DFT results

We ran TASK on r2SCAN+rVV10 geometries on (001)-oriented polar orthorhombic Hf0.5Zr0.5O2 (space group Pca2_1) between short-circuited tantalum-terminated TaN(111) electrodes (abrupt-interface monodomain model, ordered alloy 8 cation planes thick, TaN (rock salt) epitaxially strained to the film, P vs. cubic fluorite, added H coverage of 1/2 per outermost cation at the upper interface, P toward the upper interface) (remark: not checked against measurements; an electrode reconstructed) and found that its electric field across the film thickness (negative when opposing the polarisation) is -1.3 MV/cm.
When a short-circuited TiN(110)/Hf0.5Zr0.5O2(001)/TiN(110) capacitor with a ferroelectric Pca2_1 film (8 cation monolayers, chemically ordered, rocksalt TiN epitaxially strained to the ferroelectric, atomically sharp interfaces, monodomain, P referenced to the Fm-3m fluorite phase) is calculated with PBEsol on r2SCAN+rVV10 geometries (remark: not checked against measurements), the electric field across the film thickness (negative when opposing the polarisation) is -7.4 MV/cm.